Relaxed structures from a DFT study of interstitial Zn at the Al core of the 30° Shockley partial in AlSb (F-43m)

They can include metastable forms and reference structures, such as a clean host or a free molecule. Learned potentials proposed many of the starting structures, and made any amorphous part.

The defect in the perfect supercell (Al288Sb288Zn), relaxed in r2SCAN:
577
Lattice="22.7057 -21.4071 0 22.7057 21.4071 0 0 0 17.4789" pbc="T T T"
Zn 35.328 -8.925 -0.001
Al 35.321 -3.565 -0.002
Al 21.447 -17.838 2.183
Sb 21.445 -15.163 2.183
Sb 29.012 -15.167 2.183
Al 16.4 -14.272 2.183
Al 23.968 -14.272 2.183
Sb 16.399 -11.597 2.183
Sb 23.967 -11.596 2.183
Sb 31.532 -11.6 2.185
Al 11.354 -10.705 2.183
Al 18.922 -10.706 2.183
Al 26.49 -10.704 2.183
Sb 11.354 -8.029 2.183
Sb 18.921 -8.03 2.182
Sb 26.485 -8.028 2.183
Al 13.877 -7.138 2.183
Al 21.442 -7.137 2.182
Al 29.005 -7.133 2.184
Al 36.586 -7.131 2.186
Sb 6.309 -4.462 2.183
Sb 13.877 -4.462 2.183
Sb 21.444 -4.461 2.183
Sb 29.01 -4.458 2.183
Sb 36.584 -4.453 2.185
Al 8.832 -3.572 2.183
Al 16.4 -3.572 2.182
Al 23.966 -3.568 2.183
Al 31.531 -3.561 2.184
Al 39.11 -3.564 2.184
Sb 1.265 -0.891 2.183
Sb 8.831 -0.897 2.183
Sb 16.401 -0.898 2.183
Sb 23.967 -0.892 2.182
Sb 31.534 -0.887 2.184
Sb 39.108 -0.889 2.183
Al 3.787 -0.001 2.183
Al 11.354 -0.007 2.184
Al 18.922 -0.002 2.183
Al 26.489 0.001 2.182
Al 34.059 0.001 2.183
Al 41.631 0.003 2.183
Sb 3.785 2.674 2.183
Sb 11.354 2.668 2.184
Sb 18.923 2.674 2.183
Sb 26.49 2.677 2.182
Sb 34.059 2.677 2.183
Sb 41.629 2.678 2.183
Al 13.884 3.54 2.194
Al 6.307 3.564 2.183
Al 21.445 3.567 2.182
Al 29.012 3.571 2.182
Al 36.582 3.568 2.183
Sb 13.889 6.209 2.202
Sb 21.446 6.243 2.182
Sb 29.013 6.246 2.182
Sb 36.582 6.244 2.183
Al 8.829 7.129 2.184
Al 16.402 7.129 2.183
Al 23.968 7.136 2.182
Al 31.537 7.136 2.182
Sb 16.405 9.808 2.186
Sb 23.97 9.811 2.182
Sb 31.537 9.811 2.182
Al 11.351 10.698 2.186
Al 18.929 10.702 2.183
Al 26.492 10.704 2.182
Sb 18.959 13.379 2.202
Sb 26.495 13.379 2.183
Al 21.473 14.273 2.192
Al 29.017 14.27 2.183
Sb 21.452 16.949 2.183
Al 23.973 17.841 2.184
Sb 34.008 -7.991 2.266
Sb 22.707 -18.732 4.368
Al 25.229 -17.84 4.368
Sb 17.661 -15.164 4.368
Sb 25.228 -15.165 4.368
Al 20.184 -14.273 4.368
Al 27.751 -14.273 4.367
Sb 12.615 -11.597 4.367
Sb 20.183 -11.597 4.367
Sb 27.748 -11.596 4.369
Al 15.138 -10.705 4.367
Al 22.705 -10.704 4.367
Al 30.27 -10.705 4.371
Sb 15.137 -8.03 4.367
Sb 22.702 -8.029 4.367
Sb 30.237 -8.028 4.384
Al 10.094 -7.138 4.368
Al 17.659 -7.139 4.366
Al 25.223 -7.135 4.368
Sb 10.093 -4.463 4.368
Sb 17.661 -4.463 4.367
Sb 25.227 -4.46 4.367
Sb 40.369 -4.459 4.368
Sb 32.785 -4.424 4.384
Al 5.05 -3.568 4.368
Al 12.616 -3.572 4.368
Al 20.183 -3.569 4.367
Al 27.749 -3.566 4.369
Al 35.319 -3.563 4.371
Sb 5.049 -0.893 4.368
Sb 12.616 -0.897 4.369
Sb 20.183 -0.894 4.367
Sb 27.75 -0.89 4.367
Sb 35.32 -0.888 4.369
Sb 42.891 -0.892 4.368
Al 0.002 0 4.368
Al 7.571 -0.002 4.368
Al 15.142 -0.014 4.372
Al 22.705 0 4.367
Al 30.272 0.006 4.368
Al 37.844 0.002 4.368
Sb 7.57 2.674 4.368
Sb 15.145 2.658 4.377
Sb 22.706 2.676 4.367
Sb 30.273 2.68 4.367
Sb 37.844 2.677 4.368
Al 10.093 3.564 4.368
Al 17.663 3.563 4.369
Al 25.228 3.569 4.367
Al 32.797 3.569 4.367
Al 40.367 3.568 4.368
Sb 10.093 6.24 4.368
Sb 17.662 6.24 4.369
Sb 25.229 6.244 4.367
Sb 32.798 6.244 4.367
Al 12.616 7.129 4.369
Al 20.185 7.134 4.368
Al 27.751 7.138 4.366
Al 35.321 7.135 4.368
Sb 12.617 9.806 4.371
Sb 20.187 9.811 4.369
Sb 27.753 9.813 4.367
Al 15.139 10.703 4.368
Al 22.711 10.703 4.368
Al 30.276 10.703 4.367
Sb 15.143 13.38 4.371
Sb 22.725 13.378 4.376
Sb 30.278 13.378 4.367
Al 17.667 14.273 4.369
Al 25.243 14.272 4.372
Sb 25.234 16.948 4.368
Al 20.187 17.84 4.367
Al 32.73 -7.088 4.464
Al 29.011 3.574 6.55
Al 21.445 -17.84 6.553
Sb 21.444 -15.165 6.553
Sb 29.013 -15.165 6.552
Al 16.399 -14.272 6.553
Al 23.967 -14.273 6.553
Sb 16.399 -11.597 6.552
Sb 23.965 -11.597 6.553
Sb 31.535 -11.596 6.553
Al 11.355 -10.705 6.552
Al 18.921 -10.706 6.552
Al 26.486 -10.704 6.554
Sb 11.356 -8.03 6.552
Sb 18.918 -8.031 6.551
Sb 26.47 -8.028 6.559
Sb 34.06 -8.028 6.572
Al 13.878 -7.138 6.553
Al 21.438 -7.137 6.55
Al 28.987 -7.133 6.565
Al 36.582 -7.133 6.554
Sb 6.311 -4.461 6.553
Sb 13.878 -4.463 6.553
Sb 21.443 -4.461 6.552
Sb 29.007 -4.456 6.555
Sb 36.581 -4.458 6.554
Al 8.833 -3.569 6.553
Al 16.402 -3.575 6.554
Al 23.965 -3.567 6.551
Al 39.106 -3.567 6.553
Al 31.524 -3.544 6.565
Sb 1.264 -0.892 6.552
Sb 8.833 -0.894 6.553
Sb 16.403 -0.901 6.556
Sb 23.966 -0.891 6.551
Sb 31.529 -0.873 6.559
Sb 39.105 -0.892 6.553
Al 3.787 -0.001 6.552
Al 11.356 -0.003 6.553
Al 18.924 -0.003 6.553
Al 26.488 0.002 6.551
Al 34.057 0.004 6.554
Al 41.628 -0.001 6.552
Sb 3.786 2.675 6.552
Sb 11.355 2.673 6.553
Sb 18.924 2.673 6.554
Sb 26.49 2.678 6.551
Sb 34.059 2.679 6.553
Sb 41.628 2.675 6.553
Al 6.309 3.566 6.552
Al 13.879 3.562 6.554
Al 21.446 3.567 6.553
Al 36.582 3.569 6.553
Sb 13.879 6.239 6.553
Sb 21.446 6.242 6.552
Sb 29.013 6.248 6.551
Sb 36.582 6.244 6.553
Al 8.831 7.134 6.553
Al 16.4 7.134 6.552
Al 23.969 7.135 6.552
Al 31.537 7.136 6.552
Sb 16.401 9.811 6.553
Sb 23.971 9.81 6.553
Sb 31.538 9.811 6.552
Al 11.351 10.702 6.553
Al 18.924 10.703 6.552
Al 26.493 10.704 6.553
Sb 18.927 13.379 6.553
Sb 26.5 13.379 6.556
Al 21.451 14.271 6.553
Al 29.021 14.271 6.554
Sb 21.448 16.947 6.552
Al 23.97 17.839 6.552
Sb 22.707 -18.732 8.737
Al 25.23 -17.84 8.737
Sb 17.66 -15.165 8.737
Sb 25.229 -15.165 8.737
Al 20.182 -14.273 8.737
Al 27.752 -14.272 8.737
Sb 12.616 -11.596 8.737
Sb 20.181 -11.598 8.737
Sb 27.75 -11.596 8.737
Al 15.138 -10.705 8.738
Al 22.703 -10.705 8.737
Al 30.272 -10.702 8.737
Sb 15.138 -8.03 8.738
Sb 22.69 -8.03 8.737
Sb 30.268 -8.026 8.737
Al 10.097 -7.137 8.737
Al 17.66 -7.141 8.737
Al 25.206 -7.134 8.738
Al 32.791 -7.131 8.738
Sb 10.095 -4.462 8.737
Sb 17.663 -4.467 8.737
Sb 25.223 -4.458 8.737
Sb 32.793 -4.454 8.738
Sb 40.368 -4.46 8.737
Al 5.049 -3.569 8.737
Al 12.617 -3.57 8.737
Al 20.183 -3.57 8.737
Al 27.744 -3.563 8.737
Al 35.318 -3.566 8.738
Sb 5.048 -0.893 8.737
Sb 12.617 -0.895 8.737
Sb 20.185 -0.895 8.737
Sb 27.747 -0.887 8.737
Sb 35.319 -0.89 8.738
Sb 42.89 -0.892 8.737
Al 0.002 -0.001 8.737
Al 7.571 -0.001 8.737
Al 15.14 -0.005 8.737
Al 22.706 -0.001 8.737
Al 30.265 0.02 8.738
Al 37.843 0 8.738
Sb 7.57 2.674 8.737
Sb 15.141 2.671 8.737
Sb 22.708 2.675 8.737
Sb 30.27 2.691 8.737
Sb 37.843 2.676 8.738
Al 10.093 3.566 8.737
Al 17.662 3.566 8.737
Al 25.23 3.568 8.737
Al 32.797 3.571 8.737
Al 40.366 3.567 8.737
Sb 10.093 6.242 8.737
Sb 17.662 6.242 8.737
Sb 25.23 6.243 8.737
Sb 32.798 6.246 8.737
Al 12.617 7.133 8.737
Al 20.185 7.135 8.737
Al 27.753 7.137 8.737
Al 35.321 7.136 8.738
Sb 12.615 9.81 8.737
Sb 20.185 9.811 8.737
Sb 27.755 9.812 8.737
Al 15.138 10.703 8.737
Al 22.709 10.703 8.736
Al 30.277 10.703 8.737
Sb 15.138 13.379 8.737
Sb 22.712 13.379 8.736
Sb 30.282 13.378 8.737
Al 17.663 14.271 8.737
Al 25.234 14.272 8.737
Sb 25.232 16.947 8.737
Al 20.185 17.839 8.737
Al 21.445 -17.84 10.922
Sb 21.444 -15.165 10.922
Sb 29.014 -15.165 10.922
Al 16.399 -14.272 10.922
Al 23.967 -14.273 10.922
Sb 16.399 -11.597 10.923
Sb 23.964 -11.597 10.922
Sb 31.535 -11.596 10.921
Al 11.355 -10.705 10.922
Al 18.921 -10.706 10.923
Al 26.486 -10.704 10.921
Sb 11.356 -8.03 10.922
Sb 18.918 -8.031 10.924
Sb 26.47 -8.028 10.915
Sb 34.06 -8.029 10.903
Al 13.878 -7.138 10.923
Al 21.438 -7.137 10.925
Al 28.987 -7.133 10.91
Al 36.582 -7.133 10.921
Sb 6.311 -4.461 10.921
Sb 13.878 -4.463 10.922
Sb 21.443 -4.461 10.923
Sb 29.008 -4.456 10.919
Sb 36.582 -4.458 10.922
Al 8.833 -3.569 10.921
Al 16.401 -3.575 10.92
Al 23.965 -3.567 10.923
Al 39.106 -3.567 10.922
Al 31.524 -3.545 10.91
Sb 1.264 -0.892 10.922
Sb 8.833 -0.894 10.922
Sb 16.404 -0.901 10.918
Sb 23.966 -0.891 10.923
Sb 31.529 -0.873 10.916
Sb 39.105 -0.892 10.922
Al 3.787 -0.001 10.921
Al 11.356 -0.003 10.922
Al 18.924 -0.003 10.922
Al 26.488 0.002 10.923
Al 34.057 0.004 10.921
Al 41.628 -0.001 10.922
Sb 3.786 2.675 10.922
Sb 11.355 2.673 10.922
Sb 18.924 2.673 10.921
Sb 26.49 2.678 10.923
Sb 34.059 2.679 10.922
Sb 41.628 2.675 10.922
Al 6.309 3.566 10.922
Al 13.879 3.562 10.921
Al 21.446 3.567 10.921
Al 29.011 3.574 10.924
Al 36.582 3.569 10.922
Sb 13.879 6.239 10.921
Sb 21.447 6.242 10.921
Sb 29.013 6.248 10.923
Sb 36.582 6.244 10.922
Al 8.831 7.134 10.922
Al 16.4 7.134 10.922
Al 23.969 7.135 10.921
Al 31.537 7.136 10.923
Sb 16.4 9.811 10.921
Sb 23.971 9.81 10.92
Sb 31.538 9.811 10.922
Al 11.352 10.702 10.921
Al 18.924 10.703 10.922
Al 26.493 10.704 10.921
Sb 18.927 13.379 10.921
Sb 26.5 13.379 10.918
Al 21.451 14.271 10.92
Al 29.021 14.271 10.92
Sb 21.448 16.947 10.921
Al 23.971 17.839 10.921
Al 32.731 -7.089 13.012
Sb 22.707 -18.732 13.107
Al 25.229 -17.84 13.106
Sb 17.661 -15.164 13.107
Sb 25.228 -15.165 13.106
Al 20.184 -14.273 13.107
Al 27.751 -14.273 13.107
Sb 12.615 -11.597 13.107
Sb 20.183 -11.597 13.107
Sb 27.749 -11.596 13.105
Al 15.138 -10.705 13.107
Al 22.705 -10.704 13.107
Al 30.27 -10.705 13.104
Sb 15.137 -8.03 13.108
Sb 22.702 -8.029 13.107
Sb 30.238 -8.028 13.091
Al 10.094 -7.138 13.107
Al 17.659 -7.139 13.108
Al 25.223 -7.135 13.107
Sb 10.094 -4.463 13.106
Sb 17.661 -4.463 13.107
Sb 25.227 -4.46 13.107
Sb 40.369 -4.459 13.106
Sb 32.785 -4.425 13.091
Al 5.05 -3.568 13.106
Al 12.616 -3.572 13.107
Al 20.182 -3.569 13.108
Al 27.749 -3.566 13.106
Al 35.32 -3.563 13.104
Sb 5.049 -0.893 13.106
Sb 12.616 -0.897 13.106
Sb 20.183 -0.894 13.107
Sb 27.75 -0.89 13.107
Sb 35.32 -0.888 13.106
Sb 42.891 -0.892 13.106
Al 0.002 0 13.107
Al 7.572 -0.002 13.107
Al 15.142 -0.014 13.102
Al 22.705 0 13.107
Al 30.272 0.006 13.107
Al 37.844 0.002 13.107
Sb 7.571 2.674 13.107
Sb 15.145 2.658 13.098
Sb 22.706 2.676 13.107
Sb 30.273 2.68 13.107
Sb 37.844 2.677 13.107
Al 10.094 3.564 13.107
Al 17.663 3.563 13.105
Al 25.228 3.569 13.107
Al 32.797 3.569 13.107
Al 40.367 3.568 13.107
Sb 10.093 6.241 13.106
Sb 17.663 6.24 13.105
Sb 25.23 6.244 13.107
Sb 32.798 6.244 13.107
Al 12.616 7.129 13.105
Al 20.185 7.134 13.105
Al 27.751 7.138 13.108
Al 35.321 7.135 13.107
Sb 12.617 9.806 13.104
Sb 20.188 9.811 13.105
Sb 27.753 9.813 13.107
Al 15.14 10.703 13.106
Al 22.711 10.703 13.105
Al 30.276 10.703 13.107
Sb 15.143 13.38 13.104
Sb 22.725 13.378 13.096
Sb 30.278 13.378 13.107
Al 17.668 14.273 13.105
Al 25.243 14.272 13.101
Sb 25.234 16.948 13.105
Al 20.187 17.84 13.106
Sb 34.009 -7.992 15.21
Al 21.447 -17.838 15.291
Sb 21.446 -15.163 15.292
Sb 29.013 -15.167 15.291
Al 16.4 -14.272 15.292
Al 23.968 -14.272 15.291
Sb 16.399 -11.597 15.292
Sb 23.967 -11.596 15.292
Sb 31.532 -11.6 15.29
Al 11.354 -10.705 15.292
Al 18.922 -10.706 15.292
Al 26.49 -10.704 15.291
Sb 11.354 -8.03 15.292
Sb 18.921 -8.03 15.292
Sb 26.485 -8.028 15.291
Al 13.876 -7.138 15.293
Al 21.442 -7.137 15.292
Al 29.005 -7.133 15.29
Al 36.587 -7.13 15.288
Sb 6.309 -4.462 15.291
Sb 13.877 -4.463 15.292
Sb 21.444 -4.461 15.292
Sb 29.011 -4.458 15.291
Sb 36.584 -4.453 15.29
Al 8.832 -3.572 15.291
Al 16.4 -3.572 15.292
Al 23.966 -3.568 15.292
Al 31.531 -3.561 15.291
Al 39.111 -3.564 15.29
Sb 1.265 -0.891 15.291
Sb 8.831 -0.897 15.291
Sb 16.401 -0.898 15.291
Sb 23.967 -0.892 15.292
Sb 31.534 -0.887 15.291
Sb 39.108 -0.889 15.292
Al 3.787 -0.001 15.291
Al 11.354 -0.007 15.291
Al 18.922 -0.002 15.292
Al 26.489 0.001 15.292
Al 34.059 0.001 15.292
Al 41.631 0.003 15.291
Sb 3.785 2.675 15.291
Sb 11.354 2.667 15.291
Sb 18.923 2.674 15.292
Sb 26.49 2.677 15.292
Sb 34.059 2.677 15.292
Sb 41.629 2.678 15.291
Al 13.884 3.54 15.281
Al 6.308 3.564 15.291
Al 21.445 3.567 15.292
Al 29.012 3.57 15.292
Al 36.582 3.568 15.292
Sb 13.89 6.208 15.271
Sb 21.446 6.243 15.291
Sb 29.013 6.246 15.292
Sb 36.582 6.243 15.292
Al 8.829 7.129 15.29
Al 16.403 7.13 15.291
Al 23.968 7.136 15.291
Al 31.537 7.136 15.292
Sb 16.405 9.808 15.289
Sb 23.97 9.811 15.291
Sb 31.537 9.811 15.292
Al 11.351 10.698 15.288
Al 18.929 10.702 15.29
Al 26.492 10.704 15.291
Sb 18.959 13.379 15.271
Sb 26.495 13.38 15.291
Al 21.473 14.273 15.28
Al 29.017 14.27 15.291
Sb 21.452 16.949 15.29
Al 23.973 17.841 15.29
Sb 22.711 -18.725 17.477
Al 25.233 -17.836 17.476
Sb 17.661 -15.164 17.477
Sb 25.231 -15.161 17.476
Al 20.184 -14.273 17.477
Al 27.754 -14.271 17.476
Sb 12.615 -11.596 17.477
Sb 20.183 -11.597 17.477
Sb 27.752 -11.595 17.476
Al 15.138 -10.705 17.477
Al 22.705 -10.704 17.477
Al 30.273 -10.704 17.477
Sb 15.137 -8.03 17.477
Sb 22.703 -8.029 17.477
Sb 30.266 -8.026 17.477
Al 10.094 -7.138 17.477
Al 17.66 -7.139 17.477
Al 25.225 -7.136 17.477
Al 32.787 -7.128 17.477
Sb 10.093 -4.462 17.477
Sb 17.662 -4.464 17.477
Sb 25.227 -4.46 17.477
Sb 32.794 -4.451 17.477
Sb 40.391 -4.426 17.477
Al 5.046 -3.573 17.476
Al 12.616 -3.571 17.477
Al 20.183 -3.569 17.477
Al 27.75 -3.567 17.477
Sb 5.043 -0.899 17.476
Sb 12.616 -0.896 17.477
Sb 20.184 -0.894 17.477
Sb 27.751 -0.891 17.477
Sb 35.321 -0.89 17.477
Sb 42.901 -0.876 17.476
Al 0.011 0.009 17.476
Al 7.565 -0.013 17.477
Al 15.14 -0.007 17.477
Al 22.706 -0.001 17.476
Al 30.273 0.004 17.477
Al 37.845 0.001 17.477
Sb 7.559 2.659 17.477
Sb 15.14 2.667 17.477
Sb 22.706 2.675 17.476
Sb 30.274 2.679 17.477
Sb 37.844 2.676 17.477
Al 10.08 3.541 17.477
Al 17.661 3.564 17.477
Al 25.229 3.568 17.477
Al 32.797 3.568 17.477
Al 40.367 3.568 17.477
Sb 10.069 6.209 17.477
Sb 17.662 6.24 17.476
Sb 25.229 6.244 17.476
Sb 32.798 6.244 17.477
Al 12.616 6.997 17.476
Al 20.185 7.134 17.476
Al 27.752 7.137 17.476
Al 35.321 7.135 17.477
Sb 12.616 9.697 17.477
Sb 20.186 9.81 17.476
Sb 27.753 9.812 17.476
Al 15.144 10.699 17.477
Al 22.709 10.703 17.476
Al 30.276 10.703 17.476
Sb 15.246 13.417 17.476
Sb 22.714 13.379 17.476
Sb 30.277 13.378 17.476
Al 17.791 14.317 17.476
Al 25.235 14.27 17.476
Sb 25.23 16.945 17.476
Al 20.205 17.859 17.476
